{"formula": "O vacancy with 2 added H atoms near the amorphous HfO2/amorphous InGaZn4O7 interface", "case": "0.9 Å into the amorphous InGaZn4O7 from interface 2", "xc": "HSE06", "remark": "one site in one model; one charge is only metastable; a nearby site is lower; a lower state of another sort isn't counted; includes a wider rearrangement of the stack; this method missed its lab check", "thermodynamic transition level ε(+2/+1) relative to the valence band maximum of amorphous InGaZn4O7 [eV]": 4.63}
{"formula": "aluminum on the zinc site with added hydrogen near the interface of a-Al2O3 on a-InGaZn4O7", "case": "0.1 Å into the amorphous InGaZn4O7 from interface 1", "xc": "HSE06", "remark": "one site in one model; one charge is only metastable; the passivant doesn't stay bonded at the defect; its depth differs with its charge; this method missed its lab check", "thermodynamic transition level ε(+2/+1) relative to the valence band maximum of amorphous InGaZn4O7 [eV]": 5.21}